DFT results

With DFT (LDA), we obtain for AgInGa4Te2S2Se4 (space group P2) a mixing enthalpy with respect to P-42m AgInGa$_4$S$_4$Se$_4$ and P-42m AgInGa$_4$Te$_4$Se$_4$ of -1.544 meV atom⁻¹.

With r2SCAN+D4, we obtain for AgInGa$_4$Te$_3$SSe$_4$ (space group Cm) a mixing enthalpy with respect to P-42m AgInGa$_4$S$_4$Se$_4$ and P-42m AgInGa$_4$Te$_4$Se$_4$ of 4.074 meV atom⁻¹.